Crystal & Space group & Case & Method & Remark & Result \\
\hline
PtNi$_5$Si$_3$ & Amm2 & +2.4% biaxial strain in the (001) plane, other dimensions held & DFT (PBEsol) & doubtful & minimum distance from Pt to its nearest neighbors 2.383 angstrom; maximum first-shell bond length around platinum 2.409 angstrom \\
ZrTi$_6$PtSi$_8$ & Pm & - & r2SCAN meta-GGA & - & minimum distance from Pt to its nearest neighbors 2.458 angstrom; maximum first-shell bond length around platinum 2.929 angstrom \\
Pt$_3$NiGe$_2$Si$_2$ & Pm & - & DFT (PBEsol) & - & minimum distance from Pt to its nearest neighbors 2.419 angstrom; maximum first-shell bond length around platinum 3.023 angstrom \\
PtNiGeSi & P21/m & - & r2SCAN meta-GGA & - & minimum distance from Pt to its nearest neighbors 2.415 angstrom; maximum first-shell bond length around platinum 2.911 angstrom \\
CoPtNi2Si4 & Pm & - & DFT (PBE) & - & minimum distance from Pt to its nearest neighbors 2.372 angstrom; maximum first-shell bond length around platinum 2.822 angstrom \\
ZrPtSe$_4$ & P2/c & - & PBE+D3(BJ) & - & minimum distance from Pt to its nearest neighbors 2.525 angstrom; maximum first-shell bond length around platinum 2.611 angstrom \\
PtNi3Ge2Si2 & P4mm & -3% biaxial strain in the (001) plane & DFT (PBE) & doubtful & minimum distance from Pt to its nearest neighbors 2.457 angstrom \\
PtNi$_3$Ti$_2$Si$_2$ & Pm & - & DFT (PBE) & - & minimum distance from Pt to its nearest neighbors 2.443 angstrom; maximum first-shell bond length around platinum 2.898 angstrom \\
CoPt3Ni2 & C2/m & - & DFT (PBEsol) & - & minimum distance from Pt to its nearest neighbors 2.591 angstrom; maximum first-shell bond length around platinum 2.675 angstrom \\
MnPt$_3$O$_8$ & C2/m & - & DFT (PBE) & - & minimum distance from Pt to its nearest neighbors 2.007 angstrom; maximum first-shell bond length around platinum 2.038 angstrom \\
Pt$_3$PdGeSi$_3$ & Pm & - & r2SCAN meta-GGA & - & minimum distance from Pt to its nearest neighbors 2.409 angstrom; maximum first-shell bond length around platinum 3.018 angstrom \\
Pt$_2$Pd$_2$GeSi$_3$ & Pm & - & r2SCAN meta-GGA & - & minimum distance from Pt to its nearest neighbors 2.418 angstrom; maximum first-shell bond length around platinum 2.986 angstrom \\
Ti$_2$PtNiSi$_2$ & P2$_1$/m & - & DFT (PBEsol) & - & minimum distance from Pt to its nearest neighbors 2.421 angstrom; maximum first-shell bond length around platinum 2.943 angstrom \\
Fe$_4$PtNi$_3$ & C2/m & - & DFT (PBEsol) & - & minimum distance from Pt to its nearest neighbors 2.526 angstrom; maximum first-shell bond length around platinum 2.556 angstrom \\
Pt$_3$NiGeSi$_3$ & Pm & - & DFT (PBEsol) & - & minimum distance from Pt to its nearest neighbors 2.345 angstrom; maximum first-shell bond length around platinum 2.934 angstrom \\
Fe$_3$CoPtNi & P3m1 & -2.25% biaxial strain in the (0001) plane & DFT-LDA & doubtful & minimum distance from Pt to its nearest neighbors 2.517 angstrom \\
Pt$_4$Pd & C2/m & - & DFT (PBEsol) & - & minimum distance from Pt to its nearest neighbors 2.738 angstrom; maximum first-shell bond length around platinum 2.779 angstrom \\
Ti$_3$PtSi$_4$ & Pm & - & DFT (PBEsol) & - & minimum distance from Pt to its nearest neighbors 2.439 angstrom; maximum first-shell bond length around platinum 2.762 angstrom \\
Pt4S3Se3Te2 & Pm & - & DFT (PBEsol) & - & minimum distance from Pt to its nearest neighbors 2.388 angstrom; maximum first-shell bond length around platinum 2.674 angstrom \\
RuPtNi$_2$Si$_4$ & Pm & - & DFT (PBE) & - & minimum distance from Pt to its nearest neighbors 2.385 angstrom; maximum first-shell bond length around platinum 2.863 angstrom \\
CoPt$_2$NiGe$_4$ & Pm & - & r2SCAN meta-GGA & - & minimum distance from Pt to its nearest neighbors 2.482 angstrom; maximum first-shell bond length around platinum 3.014 angstrom \\
monoclinic Pt1 Se4 V1 & C2/m, no. 12 & - & PBE+D3(BJ) & - & minimum distance from Pt to its nearest neighbors 2.518 angstrom; maximum first-shell bond length around platinum 2.539 angstrom \\
SnPtS$_4$ & P2/m & - & PBE+D3(BJ) & - & minimum distance from Pt to its nearest neighbors 2.405 angstrom; maximum first-shell bond length around platinum 2.406 angstrom \\
TiPtTe$_4$ & P2/m & - & PBE+D3(BJ) & - & minimum distance from Pt to its nearest neighbors 2.693 angstrom; maximum first-shell bond length around platinum 2.764 angstrom \\
PtPdNi$_2$Ge$_4$ & Pm & - & DFT (PBEsol) & - & minimum distance from Pt to its nearest neighbors 2.408 angstrom; maximum first-shell bond length around platinum 2.891 angstrom \\